Calculated properties

Ga5P4Sb (Imm2), +0.5% biaxial strain in the (100) plane / r²SCAN / calculated smallest valence-to-conduction band gap at the same k-point 1.035 eV